DFT results

1. Nb3VW2 (space group P3m1): AM05 (remark: doubtful: it includes the strain energy of another functional's geometry) energy of mixing from V2W and Nb2W in the P-3m1 structure 26.68 meV/atom